DFT results

Compound & System & Theory & Remark & Result \\
\hline
aqueous MoO$_2$(OH)-OMoO$_2$OH + H$_3$PO$_4$ reaction (Mo–O cleavage, MoO$_3$ cluster model) & etchant at 1 mol/L, no additional explicit waters, path with prior binding of the new group to the metal & r2SCAN-D4/SMD//B3LYP-D4 & this method missed its lab check; the change with temperature is unreliable; the metal has fewer neighbors than in many solids, so may react far more easily than its film; the metal may hold too few waters; ωB97M-V's barriers on metals are below measured ones; forms with a further bridge, which can be much lower, were left out & lg(k/s⁻¹) per bond from Eyring theory at 80 °C and c(etchant) = 1 mol/L 7.6; lg(k/s⁻¹) per bond from Eyring theory at 160 °C and c(etchant) = 1 mol/L 6.8 \\
*HCOOH → *CHOH + *O on CH$_2$CHCH$_2$*-precovered Ru(0001), 2.9 CH$_2$CHCH$_2$* nm⁻² & 1.02 nm² surface supercell & harmonic transition-state theory on r2SCAN+rVV10//rev-vdW-DF2 & the same calculation in rev-vdW-DF2 missed its lab check on clean surfaces' barriers & log10 of the forward rate constant in s⁻¹ at 200 °C 5.1; log10 of the forward rate constant in s⁻¹ at 300 °C 6.3; log10 of the forward rate constant in s⁻¹ at 400 °C 7.3 \\
unmodified cobalt (0001) & ordered monolayer of the phosphonic acid C18H39O3P (R-PO(OH)2 → RPO3H* + ½ H2, R = octadecyl), surface density 3.17 molecules per nm², 1 in each cell & rev-vdW-DF2 & this kind of calculation missed its lab check; such changes were mostly too negative & change in work function after coating (Δφ) -1.09 eV \\
amorphous Ga-Zn oxide (Ga:Zn = 2:1) & O atom (bonded to 2 Ga and 1 Zn; 3.14 Å from the defect) at an O vacancy with one H 2.0 Å away (charge -1; as H on metal; the missing O was bonded to 2 Ga and 2 Zn; the metals nearest to the vacant site are Ga at 1.5 Å, Zn at 1.6 Å, Ga at 2.0 Å, Zn at 2.7 Å and Zn at 2.8 Å) & LAK on r2SCAN geometries & such values missed their lab check; a learned potential made the glass; metals trap two of the electrons & ¹⁷O NMR quadrupolar coupling parameter C_Q 3.28 MHz \\
α-cristobalite SiO2(101) with 4.9 single silanols per nm² & band of the antisymmetric Mo-Cl stretch of Cl bonded to Mo (one mode per cell) at the reacting site before the step O-MoCl4* + BEt3 → O-MoEtCl3* + BEt2Cl (earlier: MoCl5 binds at O-H and loses Cl as HCl), 1.6 nm² cell & DFT-PBEsol & such values missed their lab check in r2SCAN+rVV10; less sure, as it couples to atoms that were held & harmonic frequency ω 434 cm⁻¹ \\
amorphous Si3N4 with 4.3 NH2 and 4.3 NH per nm² & etch step (*N)SiF3 + HF(g) + HF(g) → *NH + HF(g) + SiF4(g) (HF breaking the last Si-N back bond, with a second HF as the proton's relay; once the site has reacted with 2 HF; the site also has a dative bond to *NH2), at the Si that starts bonded to F at 1.61, F at 1.61, F at 1.63, N at 1.73 and N at 2.15 Å, whose 1.73 Å bond breaks, 1.16 nm² cell & r2SCAN+rVV10 & one patch of a glass that a learned potential made; one site of one small amorphous model; the surface is metastable, as it has a lower form & ZPE contribution to E$_{coads}$ of both molecules before reaction 0.14 eV \\
pristine ZrN(100) & ordered monolayer of the thiol C8H18S (R-SH → RS* + ½ H2, R = octyl) & BEEF-vdW on rev-vdW-DF2 geometries & not checked against measurements; a small difference, which magnifies errors & reaction energy ΔE$_r$ per molecule inserted into the monolayer (from 3.18 to 3.82 molecules/nm², negative if downhill) -2.1 eV; reaction energy ΔE$_r$ per molecule inserted into the monolayer (from 3.82 to 4.77 molecules/nm², negative if downhill) -2.2 eV \\
amorphous In-Ga oxide (In:Ga = 2:1) & O atom (bonded to 3 In; to 3 In and 1 Ga without the defect; 2.27 Å from the defect) at an O vacancy (charge +2; the missing O was bonded to 4 In; nearest metals In at 2.1 Å, In at 2.2 Å, In at 2.4 Å, In at 2.7 Å and In at 3.2 Å) & DFT-r2SCAN & such values missed their lab check; a learned potential made the glass & ¹⁷O NMR quadrupolar coupling parameter C_Q 3.38 MHz; η$_Q$ 0.75 \\